crystal  system  functional  remark  minimum non-bonding separation of adsorbate N from surface O [Å]  largest F-N bond length change upon adsorption [Å]
NF3 adsorbed on OH-terminated amorphous SiO2 (4.1 OH nm⁻²)  adsorbed without dissociation, 0.69/nm²  r2SCAN+rVV10  one small patch, and a learned potential made the glass; the surface is metastable, as it has a lower form; at best metastable, as a reacted form is lower in r2SCAN+rVV10  2.88  0.004